formula; system; functional; Wiberg bond index of the Si–N bond to the leaving group; central Si atomic charge (IAO) [e]; q_IAO(leaving N) [e]; new-bond Si–F Wiberg index
second intermediate in the aqueous cleavage of the Si-N bond of Si(NHSiH3)2(NH2)-NHSiH3 (a cluster model of silicon nitride) by HF with HCl; "3 further explicit waters, etchant at 1 mol/L, its parts already together, associative path; at this point: adduct"; ωB97M-V/SMD//B3LYP-D4; 0.81; 1.76; -1.17; 0.45